crystal, system, functional, remark, principal ²⁷Al hyperfine value (smallest in size) [MHz], principal ²⁷Al hyperfine value (middle in size) [MHz], principal ²⁷Al hyperfine value (largest in size) [MHz]
alpha-Al2O3, "interstitial Ni atom (Ni_i), charge +3, spin 1/2, about Ci symmetry, nucleus: Al with 6 O at 1.82 to 2.06 Å, 3.72 Å from the atom with the most spin, mean of 2 alike", HSE, the isotropic part lacks core polarization, 1.65, 1.79, 4.50
AlN, "C at the N position paired with Sc at the Al position (C_N–Sc_Al), charge 0, spin 1/2, about C3v symmetry, nucleus: Al with 3 N at 1.88 to 1.90 Å and 1 C at 1.95 Å, 1.95 Å from the atom with the most spin, mean of 3 alike", HSE, the isotropic part lacks core polarization, -22.7, -27.4, -28.5